At the ωB97M-V/SMD//B3LYP-D4 with 12 explicit outer waters plus a DLPNO-CCSD(T) correction found without them level, the deprotonation of aqueous [Ga(NH3)(H2O)5]³⁺ to give [Ga(NH3)(OH)(H2O)4]²⁺ and H⁺ (remark: the same calculation in ωB97M-V/SMD missed its lab check; the method's mean absolute error on like measurements is 1.9 log units) shows a −log₁₀ Ka (T = 25 °C) of 2.1.
According to rev-vdW-DF2, an ordered monolayer of the thiol C12H26S (R-SH → RS* + H*, R = dodecyl, H* on a surface anion) on bare rutile TiO2(110) (5.23 molecules per square nanometre, with 2 in the computational cell) (remark: this kind of calculation missed its lab check; sensitive to the slab's thickness; such tilts were far too large; not every molecule is bonded to the surface; protons moved, so the layer isn't quite the equation's product) has a tail tilt ⟨θ⟩ from the surface normal of 27.5 degrees.
At the HISS level, the O-site N dopant in a-InGaZnO4 (O site originally coordinated by Ga (1.89 Å), two Zn (2.07 and 2.15 Å) and In (2.13 Å)) (remark: a learned potential made the glass; not checked against measurements, and a related check on crystals missed; a single hole may be bound too weakly; one site in one model) shows an effective Hubbard correlation energy U of the defect of 0.20 eV.
According to transition-state theory on r²SCAN+rVV10, tetrakis(dimethylamido)hafnium adsorbed on a full inhibitor layer of (diethylamino)trimethylsilane (bound by SiMe3(NEt2) + H* → SiC3H9* + C4H11N; 2.5 per nm²), less one molecule per cell, on non-crystalline HfO2 with 6.7 surface OH groups per square nanometer (slab cell with a surface area of 1.19 nm²) (remark: not checked against measurements; one patch of a glass that a learned potential made; with estimated vibrations) has an activation energy for molecular desorption from the Arrhenius equation at 250 °C of 0.93 eV, a base-10 logarithm of the Arrhenius A factor for non-dissociative desorption in s⁻¹ at 250 °C of 19.1, a decadic logarithm of the molecular desorption rate constant in s⁻¹ at 150 °C of 8.0, a decadic logarithm of the molecular desorption rate constant in s⁻¹ at 250 °C of 10.2 and a decadic logarithm of the molecular desorption rate constant in s⁻¹ at 350 °C of 11.6.
According to r²SCAN with semicore states, an O atom (bonded to 4 In at 2.11 to 2.36 Å) in amorphous In-Ga-Zn oxide (In:Ga:Zn = 10:1:1) (defect-free, quenched sample 4) (remark: such values missed their lab check; a learned potential made the glass) has a ¹⁷O quadrupolar coupling constant C_Q of 2.64 MHz.
At the HSE06 ΔSCF on r²SCAN+rVV10 geometries level, an F atom (in C2F3O2; bonded to C; one of 3 alike) of reacted CF3COOH (split into C2F3O2 (on Si) and H (on O)) on dried amorphous SiO2, with strained, exposed Si and 1.4 free OH per nm² (coverage 0.69 per nm²) (remark: its lab check passed, but had no case like this; one small patch, and a learned potential made the glass; the surface is metastable, as it has a lower form; other products may be lower) shows a F 1s binding energy (referenced to the vacuum level of the adsorbate-free surface, calibrated to one measured line) of 694.22 eV.
According to r²SCAN with HSE06 band edges, Si on O's site in ceria (CeO2) (space group Fm-3m) (in the growth that favours it most, with chemical potentials relative to the elements of -2.89 eV for Si and -3.28 eV for O) (remark: an unsure finite-size correction; not checked against measurements) has a defect formation energy ΔHD,q (q = +6, EF = EV) of -12.93 eV and an energy of defect formation with the Fermi level at the gap centre of -2.04 eV.
At the r²SCAN ΔSCF on r²SCAN+rVV10 geometries level, a surface W atom (bonded to 10 W, and to Cl and Mo of the adsorbate; 0.1 Å above the adsorbate-free surface's top heavy atom; one of 2 alike) beside reacted MoOCl4 (split into Cl2Mo (on W), O (on W) and 2 × Cl (on W)) on clean W(110) (adsorption density 0.88 nm⁻²) (remark: its lab check passed, but had no case like this; other products may be lower) shows a W 4f7/2 core-level binding energy relative to EF (calibrated against one experimental peak) of 31.48 eV, a XPS chemical shift of W 4f7/2 from the substrate component of 0.09 eV, an initial-state component of the W 4f7/2 binding energy shift with respect to the substrate line of 0.24 eV and a W 4f7/2 XPS shift due to final-state effects, measured from the substrate's own peak of -0.15 eV.
According to r²SCAN+rVV10, the reaction Si2H6(g) + H* → Si2H5* + H2(g) (exchange with a surface group; the molecule's Si atom gives one of its own H atoms to the leaving group, and takes the surface's) at a surface Si atom on Si(001)-2x1:H (lateral cell area of 2.36 nm²) (remark: not checked against measurements) has an Ea from the adsorbed state of 2.18 eV, an ETS − E(separated reactants) of 1.84 eV, a reverse activation energy from the adsorbed products of 2.19 eV and an effective energy barrier including the desorption step (largest climb from any state to any later state) of 2.18 eV.
At the r²SCAN + Landauer transport level, the Σ57 (558)[1-10] symmetric tilt grain boundary in bcc Ta (remark: this method missed its lab check; may depend on the cell's size) shows a specific resistance of 0.586 fΩ m², a mean electron reflection probability of 50.2 % and a Landauer G/A of 0.8570 ×10¹⁵ S/m².
According to B2GP-PLYP-D3(BJ)//ωB97X-D3(BJ), gaseous ZrBr (name: zirconium monobromide) (remark: not checked against measurements; a ground state's spin is unsure) has an adiabatic ionization energy of 6.42 eV.
At the r²SCAN-D4//ωB97X-D3(BJ) level, the gas-phase dissociation GeCl3(OSiMe3) → GeCl2(OSiMe3) + Cl (remark: not checked against measurements) shows a bond dissociation energy at 0 K of 3.81 eV.
At the r²SCAN+rVV10//PBE0-D3(BJ) level, the gas-phase reaction CHF3 → CF2 + HF (remark: the same calculation in ωB97M-V missed its lab check on main-group barriers) shows a single-step activation enthalpy at 298 K of 278.2 kJ mol⁻¹.
According to DFT (r2SCAN), an O atom (bonded to 3 In and 1 Zn; 3.94 Å from the defect) at an O vacancy (charge +2; the missing O was bonded to 2 In and 2 Zn; nearest metals Zn at 2.3 Å, In at 2.5 Å, In at 2.7 Å, Zn at 3.1 Å and Zn at 3.2 Å) in amorphous In-Zn-O with In:Zn = 1:1 (remark: not checked against measurements; a learned potential made the glass; without the cell's charged background, about 0.2 eV higher per unit of positive charge; with the core hole its sign may differ) has an O 1s BE shift (initial state only) vs. mean O BE of the defect-free film of -0.32 eV and an initial-state contribution to the O 1s binding energy shift, referenced to the same atom with no defect present of 0.04 eV.
According to hybrid DFT (HSE06), Cu on Cd's site in wurtzite CdSe (space group P63mc) (remark: spin-orbit coupling matters here, and is left out; less sure for a partly filled d or f shell; this method missed its lab check) has an E(−/0) - E_VBM of 0.65 eV and an E_CBM - E(−/0) of 0.93 eV. In the lab, CdSe (P63mc) shows a defect level above the valence band of 0.64 eV (for Cu, acceptor, Cd site) and a defect level above the valence band of 0.64 eV (for Cu, acceptor, on Cd site).
According to CCSD(T)//ωB97X-D3(BJ), the gas-phase ion-pair formation e⁻ + AsH(CF3) → As(CF3)⁺ (rearranged) + H⁻ + e⁻ (remark: not checked against measurements) has a thermochemical threshold Eth(0 K) of 10.91 eV.
According to DFT (r2SCAN), an O atom (bonded to 4 In; to 3 In and 1 Zn without the defect; 3.96 Å from the defect) at an O vacancy holding two H (charge +2; as one H on metal and a hydroxyl; the missing O was bonded to 2 In and 2 Ga; nearest metals Ga at 1.8 Å, Ga at 2.2 Å, In at 2.4 Å, In at 2.5 Å and Zn at 3.5 Å) in amorphous oxide with a metal composition of In:Ga:Zn = 4:2:3 (remark: such values missed their lab check; a learned potential made the glass) has a ¹⁷O quadrupolar coupling constant C_Q of -2.29 MHz and an asymmetry parameter η of the electric field gradient tensor of 0.35.
According to HSE06 ΔSCF on r²SCAN geometries, an O atom (neighbours Ga at 1.85 Å (which has 4 O), Ga at 1.86 Å (4 O), In at 2.30 Å (6 O); 2.38 Å from the defect) at an O vacancy (charge 0; the missing O was bonded to 1 In and 3 Ga; nearest metals Ga at 1.4 Å, Ga at 1.5 Å, Ga at 2.4 Å, In at 2.4 Å and Ga at 3.2 Å) in amorphous oxide with a metal composition of In:Ga:Zn = 1:3:2 (remark: not checked against measurements; a learned potential made the glass) has an O 1s core-level shift (CLS) from the mean O binding energy in the pristine film of 0.67 eV.
At the r²SCAN ΔSCF on HSE06 geometries level, an In atom (bonded to 5 O at 2.06 to 2.38 Å; 3.8 Å from the defect's centre; 5.0 Å into the amorphous In3GaZn2O8 from the interface) at an O vacancy with added 2 H (charge +4; 2.0 Å into the amorphous In3GaZn2O8 from the interface) in a stack of a-Al2O3-coated a-In3GaZn2O8 (remark: atoms' shifts narrowly missed their lab check; one small model of the interface; includes a wider rearrangement of the stack; the passivant doesn't stay bonded at the defect) shows an EB − ⟨EB⟩ for In 3d (average taken inside the amorphous In3GaZn2O8 without the defect) of 1.22 eV.
At the transition-state theory on RPBE with r²SCAN+rVV10's prefactor level, a Rh adatom on Ir(111) (remark: the same calculation in r2SCAN+rVV10 missed its lab check on barriers) shows a single-path hopping rate in the most favourable direction at 25 °C of 4.9e+08 s⁻¹, a single-path hopping rate in the most favourable direction at 100 °C of 2.7e+09 s⁻¹, a single-path hopping rate in the most favourable direction at 250 °C of 1.9e+10 s⁻¹ and a single-path hopping rate in the most favourable direction at 400 °C of 5.7e+10 s⁻¹.
According to r²SCAN + T-matrix and Boltzmann transport, C incorporated on the Zn sublattice in OZn (charge state +2, off-center C, free-carrier scattering neglected, defect concentration 1×10²⁰ cm⁻³) (remark: this method missed its lab check on dopants that give free carriers; the longest shear waves are probably too slow; rough, as an atom is too loosely held to be harmonic) has an average inverse relaxation time for phonon-defect scattering at 0.5 THz (mass term only) of 0.0080 ns⁻¹ and an average inverse relaxation time for phonon-defect scattering at 1 THz (mass term only) of 0.11 ns⁻¹.
According to PBEsol at r²SCAN's lattice, C incorporated on the Al sublattice in corundum (Al2O3) (charge 0, C3 symmetry, local vibrational mode: the only one, 2-fold degenerate) (remark: its lab check passed, but had no case like this) has a wave number within the harmonic approximation of 1074 1/cm.
At the harmonic transition-state theory on rev-vdW-DF2 level, I atom transfer from adsorbed SiI2CH3 to the Si-terminated Mo3Si(110) surface, leaving SiICH3* (remark: this method missed its lab check on barriers) shows a log10 of the forward rate constant in s⁻¹ at 200 °C of 11.0, a log10 of the forward rate constant in s⁻¹ at 300 °C of 11.4, a log10 of the forward rate constant in s⁻¹ at 400 °C of 11.6 and a log10 of the reverse rate coefficient in s⁻¹ per surface site at 300 °C, for unit coverages of the reacting species of 11.2.
According to transition-state theory on HSE06-D3(BJ)//r²SCAN+rVV10, butanethiol adsorbed on amorphous MoO3 slab with a surface OH density of 4.1 per nm², modeling the native oxide on molybdenum (1.46 nm² surface unit cell, gas-phase pressure of 10 Pa) (remark: not checked against measurements; one patch of a glass that a learned potential made) has a log10 θeq of the intact molecule at 250 °C, neglecting reactions of -6.4.